First-principles data

[DFT-r2SCAN] LaPb2SSe4SnTl(21-30) surface (No. 186): surface energy = 0.42 J/m²
[DFT-r2SCAN] Ir2SbSn (No. 26): density = 13.62 g/cm³, energy above competing phases = 21 meV/atom, cohesive energy = 5.28 eV/atom, states at Fermi level = 0.23 per eV per atom
[r2SCAN+rVV10] HfZrCl8 (I-4m2): bulk modulus = 55 GPa
[Ziman's formula (on r2SCAN's electron-phonon coupling, with PBEsol's spin-orbit correction)] BiIn3Te2 (No. 139): rise of the phonon-limited resistivity with temperature at 300 K in r2SCAN, with any correction for spin-orbit coupling = 0.340 % per K